Computed values

crystal; space group; method; density [g/cm³]; mean distance to the nearest neighbour [Å]; lattice constant a [Å]; lattice constant b [Å]; lattice constant c [Å]; mean distance from the Au site to its 12 nearest neighbours [Å]
RuNiAu5Al; Pmm2, no. 25; r²SCAN; 15.45; 2.729; 4.555; 5.728; 4.826; 2.820